formula & symmetry & experimental value & theory & remark & formation enthalpy [eV per atom] \\
\hline
ordered In$_{0.75}$Ga$_{0.25}$Te & P3m1 & - & revPBE+D3(BJ) & doubtful: it includes the strain energy of another functional's geometry & -0.23 \\
ordered PdGe$_{0.25}$Si$_{0.75}$ & R3 & - & r2SCAN meta-GGA & - & -0.29 \\
Ru$_2$V$_2$O$_7$ & Fd-3m & - & PBE+U & - & -1.82 \\
SnSi$_5$C$_6$ & Pm & - & GGA-PBEsol & - & -0.03 \\
Nb$_2$PbSrO$_6$ & I-42m & - & r2SCAN meta-GGA & - & -2.69 \\
ZrTi7Si8 & Amm2 & - & GGA-PBEsol & - & -0.61 \\
Ga$_2$AlInN$_2$As$_2$ & #156 & - & WC & - & -0.14 \\
ZrTa2TiSi4 & Pmm2 & - & GGA-PBE & - & -0.39 \\
HfSiO4 & Pmc21 & HfSiO4 (hafnon (zircon structure), I41/amd): formation enthalpy -2050.6 kJ/mol (298 K, drop solution calorimetry) & MACE-MPA-0 (machine-learned potential) & - & -3.23 \\
ordered InP$_{0.8}$As$_{0.2}$ & Cm & - & r2SCAN meta-GGA & - & -0.37 \\
ordered Sn$_{0.25}$Si$_{0.75}$O$_2$ & P3 & - & r2SCAN meta-GGA & - & -2.63 \\
MoSnS$_5$ & Pmn2$_1$ & - & GGA-PBE & doubtful: it includes the strain energy of another functional's geometry & -0.14 \\
CoHfSi$_2$ & Pmmm & - & GGA-PBEsol & - & -0.46 \\
CrTiC$_2$ & P4/mmm & - & GGA-PBEsol & doubtful & -0.37 \\
tungsten telluride & R3m & WTe2 (Pmn21): formation enthalpy -38 kJ/mol (single crystal, 298.15 K, fluorine combustion calorimetry) & rVV10 & - & 0.03 \\
Ga5AsSb4 & I-4 & - & PET-MAD-S 1.6 (machine-learned potential) & - & -0.27 \\